[DFT-HSE06] Co-Ni compound CoNi₃ (space group R3̄m), +1.6% (0001) biaxial strain: magnetic moment per atom = 1.18 μB per atom; vs experimental value: unstrained Co0.25Ni0.75 (alloy, fcc, Fm-3m): saturation moment per atom = 0.876 μB (298 K)
[TASK] Mn-Pt-Ni compound MnPtNi₂ (space group I4̄m2): magnetic moment per atom = 1.46 μB per atom
[DFT-r2SCAN] Fe2Co (space group I4/mmm), at 8 GPa: magnetic moment per atom = 2.45 μB per atom
[DFT-r2SCAN] Ti-Ir-Co-Al compound TiIrCoAl (space group F4̄3m), at 8 gigapascals: magnetic moment per atom = 0.25 μB per atom
[TASK] gadolinium vanadate (space group P4/nbm): magnetic moment per atom = 1.17 μB per atom
[DFT-HSE06] Fe-Al compound Fe₂Al (space group I4/mcm): magnetic moment per atom = 1.77 μB per atom
[DFT-r2SCAN] BaFeAsO6 (space group P312), on the lattice of BaRuAsO6: magnetic moment per atom = 0.33 μB per atom
[DFT-HSE06] LaTiBN (space group P4/nmm): magnetic moment per atom = 0.44 μB per atom
[PBEsol+SOC] Ti-Cu compound TiCu₃ (space group Pm3̄m): magnetic moment per atom = 0.25 μB per atom
[r2SCAN+rVV10] manganese tin fluoride (MnSnF₆) (space group P1̄), in the unit cell of CuSnF₆: magnetic moment per atom = 0.62 μB per atom
[DFT-HSE06] cesium hexafluoroosmate(V) (space group R3̄m): magnetic moment per atom = 0.38 μB per atom
[DFT-HSE06] Co-Ni-Pt-Cu compound Co₄Ni₃Pt₃Cu₂ (space group I4/mmm): magnetic moment per atom = 1.02 μB per atom